Computed values

We ran PET-OMAD-S (machine-learned potential) on AgO₂Sc [P6₃/mmc] (P = 12 GPa) (remark: without LO-TO splitting) and found that its ω_max(Γ) is 738 cm^-1.
When InSc₂Zr [P4/mmm] (+2% (001) biaxial strain, out-of-plane dimension fixed) is calculated with GGA-PBEsol (remark: without LO-TO splitting), the ω_max(Γ) is 201 cm^-1.
When Mg₂O₇V₂ [C2/m] is calculated with r²SCAN (remark: without LO-TO splitting), the ω_max(Γ) is 933 cm^-1.
When ordered ZnSn₀.₅Si₀.₅O₃ [R3] is calculated with GGA-PBEsol (remark: without LO-TO splitting), the ω_max(Γ) is 743 cm^-1.
When Y2Ti2GeSi [P4mm] is calculated with GGA-PBEsol (remark: without LO-TO splitting), the ω_max(Γ) is 294 cm^-1.
We ran r2SCAN+D3(BJ)-ATM on LiNbO₂ [P6₃/mmc] ([112̄0] axis strained uniaxially by -1%) (remark: without LO-TO splitting) and found that its ω_max(Γ) is 726 cm^-1.
When AgCu₂Ni [I4̄m2] is calculated with MACE-MPA-0 (machine-learned potential) (remark: without LO-TO splitting), the ω_max(Γ) is 219 cm^-1.
We ran SevenNet-0 (machine-learned potential) on ScZn₂Zr [P4/mmm] (remark: without LO-TO splitting) and found that its ω_max(Γ) is 158 cm^-1.
We ran HSE on CuSc2AsS2 [I-4m2] (remark: without LO-TO splitting) and found that its ω_max(Γ) is 354 cm^-1.
When Ir₂RhV [P4/mmm] (biaxially strained by -1% in the (110) plane) is calculated with PET-OMAD-S (machine-learned potential) (remark: without LO-TO splitting), the ω_max(Γ) is 240 cm^-1.
When LiInSnTe3Se [P1] is calculated with HSE (remark: without LO-TO splitting), the ω_max(Γ) is 309 cm^-1.
When SrAlLaIn [P4mm] is calculated with HSE (remark: without LO-TO splitting), the ω_max(Γ) is 185 cm^-1.
We ran GGA-PBEsol on Pt₃Rh [Pm3̄m] (remark: without LO-TO splitting) and found that its ω_max(Γ) is 211 cm^-1.
We ran GGA-PBEsol on MgScZr [P4/nmm] (remark: without LO-TO splitting) and found that its ω_max(Γ) is 247 cm^-1.
When BiC₂O₃ [C2/m] (biaxially strained by -2.4% in the (100) plane) is calculated with HSE06+D3 (remark: without LO-TO splitting), the ω_max(Γ) is 1900 cm^-1.
We ran PET-MAD-S 1.6 (machine-learned potential) on ordered Ga₀.₂Al₀.₈Sb [I4̄] (remark: without LO-TO splitting) and found that its ω_max(Γ) is 307 cm^-1.